DFT results

According to PBEsol on r2SCAN geometries, palladium diffusion by exchange with a vacancy in Ru2Al3 (I4/mmm) (substitutional on the Ru site, paired with V_Ru) (remark: not checked against measurements) has an impurity–vacancy binding energy (positive if attractive) of 0.17 eV.

At the HSE06 on r2SCAN geometries level, an O atom (bonded to 1 In, 1 Ga and 1 Zn; 3.65 Å from the defect) at an O vacancy holding one H (charge -1; as H on metal; the missing O was bonded to 2 Ga and 1 Zn; nearest metals Ga at 1.4 Å, Zn at 1.9 Å, Ga at 2.3 Å, Ga at 3.0 Å and Zn at 3.4 Å) in amorphous-phase InGaZnO4 (remark: such values missed their lab check; a learned potential made the glass; it may ionize in a larger cell; metals trap two of the electrons, and in HSE06 such forms are almost never as stable as charge +1) shows a C_Q(¹⁷O) of 5.25 MHz.

At the PBEsol on HSE06 geometries level, C on O's site next to Ti on Zr's site in monoclinic ZrO2 (P21/c) (charge -1, spin 1/2, on the O site with 4 Zr at a mean 2.21 Å, about C1 symmetry, nucleus: Zr with 6 O at 2.04 to 2.30 Å and 1 C at 2.35 Å, 2.35 Å from the atom with the most spin) (remark: this charge is never the stable one) shows a Voronoi spin population of the atom of 0.076 electrons.

According to r2SCAN on HSE06 geometries, the lithium–titanium complex (Li_Ga–Ti_Ga) in monoclinic gallium sesquioxide (charge +2, spin 3/2, on the Ga site with 4 O at a mean 1.84 Å and the Ga site with 6 O at a mean 2.00 Å, about Cs symmetry, nucleus: Li with 4 O at 1.84 to 1.93 Å, part of the defect, 1.93 Å from the atom with the most spin) (remark: the ground state is unsure) has a ⁷Li Fermi contact coupling A_iso of -3.17 MHz, an anisotropic ⁷Li hyperfine constant b (A∥ = a + 2b) of -0.70 MHz, a C_Q(⁷Li) of 0.07 MHz and a Voronoi spin population of the atom of -0.010 electrons.